First-principles data

Within LAK on r2SCAN geometries, an O atom (bonded to 1 In, 1 Ga and 2 Zn; 2.64 Å from the defect) at an O vacancy holding one H (charge -1; as H on metal; the missing O was bonded to 2 In and 1 Zn; nearest metals Zn at 1.4 Å, Ga at 1.5 Å, In at 2.4 Å, Zn at 2.9 Å and Zn at 3.5 Å) in amorphous InGaZnO4 cooled from the melt at 3 K/ps (remark: such values missed their lab check; a learned potential made the glass; metals trap two of the electrons, and in HSE06 such forms are almost never as stable as charge +1) is found to have a quadrupole coupling C_Q of ¹⁷O of 2.28 MHz.
HBr* + O* → OH* + Br* on the silicon-terminated (110) surface of Mo5Si3 was studied in harmonic transition-state theory on optB88-vdW//rev-vdW-DF2 (remark: the same calculation in rev-vdW-DF2 missed its lab check on barriers), where its log10 of the forward rate constant in s⁻¹ (200 °C, per site at unit coverages) equals 11.5, its log10 of the forward rate constant in s⁻¹ (300 °C, per site at unit coverages) equals 11.6, its log10 of the forward rate constant in s⁻¹ (400 °C, per site at unit coverages) equals 11.7 and its log10 of the backward rate constant in s⁻¹ (300 °C, per site at unit coverages) equals 2.4.
Within DD-PBE0, interstitial O in amorphous In-Zn oxide (In:Zn = 2:1) (at a site where it rests at charge 0 as a peroxide ion, with O bonded to Zn at 2.08 Å, In at 2.18 Å, In at 2.44 Å, and O bonded to In at 2.26 Å, In at 2.27 Å) (remark: a learned potential made the glass; not checked against measurements, and a related check on crystals missed; a single hole may be bound too weakly; one site in one model; includes a lasting rearrangement of the glass) is found to have an effective correlation energy U of -0.97 eV.
Within rev-vdW-DF2, CCH2CH2CHCCH2CHC on the (211) surface of iridium is found to have a net Bader charge on the adsorbate of -0.75 e, a work function change on adsorption (one adsorbate per 1.09 nm²) of -1.02 eV and a highest harmonic wavenumber of the adsorbate of 3022 cm-1.
Within DD-RSH-CAM, a substitutional O impurity at the F site in cubic calcium fluoride (remark: this method missed its lab check on levels) is found to have a zero phonon line (hole capture at charge -1) of 7.48 eV, a relaxation energy (hole capture at charge -1) of 2.03 eV, a mean phonon energy (hole capture at charge -1) of 45 meV, a lower bound on the Huang Rhys factor (hole capture at charge -1) of 44.7, a classical barrier to nonradiative capture (hole capture at charge -1) of 3.65 eV and an emission peak if radiative (hole capture at charge -1) of 5.45 eV.
Within PBEsol on r2SCAN+rVV10 geometries, a shorted capacitor of wurtzite AlN (0001) between MoSi2(110) electrodes (8 cation planes thick, tetragonal MoSi2 strained to fit the film, abrupt single-domain model) (remark: the same calculation in HSE06 missed its lab check; an electrode reconstructed) is found to have an electron barrier (interface that the polarization points away from) of 2.31 eV, an electron barrier (interface that the polarization points toward) of 2.26 eV, a hole barrier (interface that the polarization points away from) of 1.91 eV and a hole barrier (interface that the polarization points toward) of 1.96 eV.
A Zn atom (bonded to 4 O; 2.80 Å from the defect) at an O vacancy holding two H (charge +2; as one H on metal and a hydroxyl; the missing O was bonded to 2 Ga and 1 Zn; nearest metals Ga at 1.7 Å, Zn at 1.9 Å, Ga at 2.5 Å, Ga at 3.1 Å and In at 3.5 Å) in amorphous 1:3:2 indium-gallium-zinc oxide was studied in r2SCAN (remark: not checked against measurements; a learned potential made the glass; without the cell's charged background, about 0.2 eV higher per unit of positive charge; with the core hole its sign may differ), where its initial-state Zn 1s binding-energy shift (relative to its element's mean in the defect-free film) equals 0.22 eV and its initial-state Zn 1s binding-energy shift (relative to the same atom without the defect) equals 0.04 eV.
CH adsorbed on Rh(111) with an O precoverage of 11.9 nm⁻² (1.01 nm² cell) was studied in optB88-vdW//rev-vdW-DF2 (remark: the same calculation in rev-vdW-DF2 missed its lab check on clean surfaces), where its formation energy (against CH4(g) and H2(g)) equals 1.53 eV and its change in adsorption energy from the clean surface (positive if weaker) equals 0.87 eV.
Within optB88-vdW//rev-vdW-DF2, IrH* on Si-terminated IrSi(011) (setting with b < a < c) (remark: the same calculation in rev-vdW-DF2 missed its lab check) is found to have a formation energy (against Ir(s) and H2(g)) of 0.59 eV.
Within PBEsol on HSE06 geometries, a substitutional F impurity at the O site in hafnia (HfO2) (Pca2_1, orthorhombic) (charge 0, spin 1/2, on the O site with 3 Hf at a mean 2.10 Å, about C1 symmetry, nucleus: Hf with 6 O at 2.06 to 2.38 Å and 1 F at 2.19 Å, with the most spin) (remark: hardly checked against measurements for such a metal; this charge is never the stable one; the electron may be partly the host's own; the orbital term is left out, and may be large; the isotropic part lacks core polarization) is found to have an isotropic ¹⁷⁷Hf hyperfine coupling a of 4.30 MHz and an axial ¹⁷⁷Hf hyperfine coupling b (A∥ = a + 2b) of 6.58 MHz.
Within r2SCAN+rVV10, a surface O atom (bonded to Si, and to Ru of the adsorbate; accepting an H bond from O; 0.4 Å below the adsorbate-free surface's top heavy atom) beside the adsorbed product of the step O-H* + RuCp2 → O-Ru(C5H5)* + CpH on α-cristobalite SiO2(101) with 4.9 single silanols per nm² (coverage 0.61 per nm²) (remark: the product may have lower forms) is found to have a bond length O-Si of 1.59 Å, a bond length O-Ru (to the adsorbate) of 2.06 Å and a hydrogen-bond length from H to its acceptor (accepted from O) of 2.10 Å.
Within ωB97M-V//PBE0-D3(BJ), the gas-phase reaction TiCp2Me2 + HF → TiCpMe2F + CpH (remark: not checked against measurements) is found to have a reaction enthalpy at 298 K of -42.8 kJ/mol, a Gibbs energy of reaction at 298 K and 1 bar of -62 kJ/mol, a Gibbs energy of reaction at 500 K and 1 bar of -75 kJ/mol and a Gibbs energy of reaction at 700 K and 1 bar of -87 kJ/mol.
the gas-phase reaction [In(vinyl)3]2 → 2 In(vinyl)3 was studied in CCSD(T)//PBE0-D3(BJ) (remark: not checked against measurements), where its dissociation enthalpy at 298 K equals 82.9 kJ/mol.
Within LAK, LaRhGe2 (Cmcm) (r2SCAN structure, axes c < a < b) is found to have a product ρλ of resistivity and mean free path (constant mean free path, along a) of 12.5 ×10⁻¹⁶ Ω m², a product ρλ of resistivity and mean free path (constant mean free path, along b) of 43.8 ×10⁻¹⁶ Ω m², a product ρλ of resistivity and mean free path (constant mean free path, along c) of 10.2 ×10⁻¹⁶ Ω m² and a product ρλ of resistivity and mean free path (constant mean free path, from the conductivity's mean over directions) of 14.9 ×10⁻¹⁶ Ω m².
an extra Re atom in amorphous Ta4N5 (relaxed from the largest voids, mean over sites) was studied in r2SCAN (remark: a learned potential made the glass), where its Bader charge of Re (at the easiest hop's saddle) equals 0.28 e, its Bader volume of Re (at the easiest hop's saddle) equals 17.8 Å³, its magnetic moment of Re (at the easiest hop's saddle) equals 0.0 μB and its distance from Re to its nearest atom (at the easiest hop's saddle) equals 2.04 Å.
A vacancy of O next to a vacancy of O in bixbyite In2O3 (Ia-3) (net spin 1 μB at charge +3 and 0 μB at charge +2, in a metastable form at charge +3) was studied in DD-r2SCAN (remark: one charge is never the lowest (negative U); the pair isn't bound at some charges; the host also self-traps holes; such barriers missed their lab check, and real ones can be far lower), where its classical capture barrier from the configuration-coordinate curves (hole capture at charge +2) equals 0.34 eV and its Marcus capture barrier (hole capture at charge +2) equals 0.41 eV.
Within rev-vdW-DF2, the band of the Si-H stretch of SiH bonded to three Si (3 modes per cell) at the reacting site after the step PH3(g) → PH2* + H* (at two bonded surface atoms (bare Si and bare Si)) on otherwise H-passivated (110) surface of Si (1.3 nm² cell) (remark: the product may have lower forms) is found to have a harmonic wavenumber (intensity-weighted mean) of 2085 cm-1.
the gas-phase reaction MoCl5 + B(OH)(OSiH3)2 → Mo(OB(OSiH3)2)Cl4 + HCl (second reactant: a molecular model of boron's hydroxyl; surface modeled: silica) was studied in transition-state theory with Eckart tunneling on PBE0-D3(BJ)//ωB97X-D3(BJ) (remark: not checked against measurements), where its log10 of the rate constant in cm³ molecule⁻¹ s⁻¹ (100 °C, high-pressure limit) equals -19.0, its log10 of the rate constant in cm³ molecule⁻¹ s⁻¹ (200 °C, high-pressure limit) equals -18.4, its log10 of the rate constant in cm³ molecule⁻¹ s⁻¹ (300 °C, high-pressure limit) equals -18.0 and its log10 of the rate constant in cm³ molecule⁻¹ s⁻¹ (400 °C, high-pressure limit) equals -17.7.
Within transition-state theory on optB88-vdW//r2SCAN+rVV10, the reaction MoCl5 → MoCl4* + Cl* at a full inhibitor layer of dichlorodimethylsilane (bound by SiMe2Cl2 → SiC2H6* + 2 Cl*; 2.0 per nm²), less one molecule per cell, on bare W(110) (1.48 nm² cell, gas at 10 Pa) (remark: not checked against measurements; from a constrained structure, not a true saddle; the inhibitors move aside, over an unknown barrier; with estimated vibrations) is found to have a log10 of the rate constant of the reaction from the adsorbed state in s⁻¹ (400 °C) of 10.0.
the gas-phase reaction La(OiPr)3 → La(OH)(OiPr)2 + propene was studied in transition-state theory on CCSD(T)//PBE0-D3(BJ) (remark: not checked against measurements), where its log10 of the high-pressure rate constant in s⁻¹ (200 °C) equals -17.4, its log10 of the high-pressure rate constant in s⁻¹ (300 °C) equals -12.0 and its log10 of the high-pressure rate constant in s⁻¹ (400 °C) equals -8.2.
Within HSE06, polar orthorhombic (Pca21) Hf0.5Zr0.5O2 with V on 12.5% of the cation sites and compensating vacancies on 3.12% of the cation sites (stress-free, one quasi-random Zr14Hf13V4O64 cell) (remark: not checked against measurements; the polar phase is strongly distorted; uncertain, as one strain is very soft) is found to have a Hill bulk modulus of 122 GPa and a Hill shear modulus of 55 GPa.
gaseous GeCl(NH2)2⁺ (cation of: diamidochlorogermanium) was studied in ωB97M-V//ωB97X-D3(BJ), where its ground-state spin multiplicity equals 1.
Within DLPNO-CCSD(T)/CBS//B3LYP-D4 plus ωB97M-V/SMD solvation with no outer waters, the aqueous equilibrium [WO2F2(H2O)2] + HF ⇌ [WOF3(OH)(H2O)] + H2O (remark: not checked against measurements, and ωB97M-V/SMD's mean absolute error on binding constants is 8.1 log units) is found to have a log10 of the equilibrium constant at 25 °C of -0.8.
Within ωB97M-V//ωB97X-D3(BJ), dissociative attachment (e + FeH → Fe⁻ + H, gas phase) (remark: not checked against measurements) is found to have a thermochemical threshold energy at 0 K of 1.95 eV.